Within CHGNet 0.3.0 (machine-learned potential), the potassium lithium vanadium fluoride KLiVF6 (space group P312) is found to have a volume per atom of 14 A^3/atom.
the copper cadmium gallium sulfide CuCd2GaS4 (space group I-42m) was studied in DFT (PBEsol), where its hole effective mass (harmonic mean over directions) equals 0.391 m_e.
Ga4Al2As3Sb3 (space group P3m1) (+1.5% biaxial strain in the (0001) plane) was studied in DFT (r2SCAN), where its volume per atom equals 27 A^3/atom.
Within MACE-MPA-0+D3(BJ) (machine-learned potential), the tin zinc oxide SnZnO2 (space group P2_1/m) (at 10 GPa) is found to have a volume per atom of 13 A^3/atom.